formula; symmetry; method; result
Sn2TeBr2; R-3m; r2SCAN+rVV10; "quadrupole coupling size (Br) 28.3 MHz; highest NQR line (Br) 14.1 MHz"
Sc2Pt2CuZn; Ibam; r²SCAN; "quadrupole coupling size (Cu) 7.04 MHz; highest NQR line (Cu) 3.83 MHz; field gradient Vzz (Zn) -2.76 ×10²¹ V/m²; field gradient's asymmetry (Zn) 0.32; quadrupole coupling size (Zn) 8.14 MHz; highest NQR line (Zn) 2.39 MHz"
Mg3Pd3Al; R-3m; r²SCAN; "quadrupole coupling size (Pd) 135 MHz; highest NQR line (Pd) 40.3 MHz; field gradient Vzz (Al) 2.21 ×10²¹ V/m²; field gradient's asymmetry (Al) 0.00; quadrupole coupling size (Al) 7.83 MHz; highest NQR line (Al) 2.35 MHz"
Ti3NiZn2; P4/mmm; r²SCAN; "quadrupole coupling size (Zn) 1.73 MHz; highest NQR line (Zn) 0.519 MHz"
Li3BaFeN3; R-3; r²SCAN; "quadrupole coupling size (Ba) 85.7 MHz; highest NQR line (Ba) 42.8 MHz; field gradient Vzz (Fe) -8.53 ×10²¹ V/m²; field gradient's asymmetry (Fe) 0.00; field gradient Vzz (N) -1.67 ×10²¹ V/m²; field gradient's asymmetry (N) 0.20"
Sc3Zr3MnTe2; P-62m; r²SCAN; "quadrupole coupling size (Zr) 31.0 MHz; highest NQR line (Zr) 8.97 MHz; field gradient Vzz (Mn) 4.79 ×10²¹ V/m²; field gradient's asymmetry (Mn) 0.61; quadrupole coupling size (Mn) 38.2 MHz; highest NQR line (Mn) 10.8 MHz"
La2NF; R-3m; r²SCAN; "quadrupole coupling size (N) 0.182 MHz; highest NQR line (N) 0.137 MHz; field gradient Vzz (F) -0.03 ×10²¹ V/m²"
Y2AgGa2; P4/mbm; r²SCAN; "quadrupole coupling size (Ga) 35.9 MHz; highest NQR line (Ga) 18.3 MHz"
ZrNbMo; Imma; r²SCAN; "quadrupole coupling size (Nb) 13.5 MHz; highest NQR line (Nb) 2.21 MHz; field gradient Vzz (Mo) 5.88 ×10²¹ V/m²; field gradient's asymmetry (Mo) 0.05; quadrupole coupling size (Mo) 3.13 MHz; highest NQR line (Mo) 0.938 MHz"
Ba2SbO2SBr; P21/m; r2SCAN+rVV10; "quadrupole coupling size (O) 5.08 MHz; highest NQR line (O) 1.52 MHz; field gradient Vzz (S) 10.2 ×10²¹ V/m²; field gradient's asymmetry (S) 0.30; quadrupole coupling size (S) 17.1 MHz; highest NQR line (S) 8.68 MHz"
LaNiPO; P4/nmm; r²SCAN; "quadrupole coupling size (O) 0.740 MHz; highest NQR line (O) 0.222 MHz"
LaMg4Ru; Pmma; r²SCAN; "quadrupole coupling size (Ru) 161 MHz; highest NQR line (Ru) 47.8 MHz"
LaMg4Ge2; P42/mnm; r²SCAN; "quadrupole coupling size (Mg) 1.62 MHz; highest NQR line (Mg) 0.486 MHz; field gradient Vzz (Ge) 5.74 ×10²¹ V/m²; field gradient's asymmetry (Ge) 0.23; quadrupole coupling size (Ge) 27.2 MHz; highest NQR line (Ge) 4.52 MHz"
Ba2LaTe3; P-3m1; r2SCAN+rVV10; "quadrupole coupling size (La) 5.22 MHz; highest NQR line (La) 1.12 MHz"
Ni2PtGa; P4/mmm; r²SCAN; "quadrupole coupling size (Ga) 7.72 MHz; highest NQR line (Ga) 3.86 MHz"
HfNi3Ga2; P63/mmc; r²SCAN; "quadrupole coupling size (Ga) 21.2 MHz; highest NQR line (Ga) 10.6 MHz"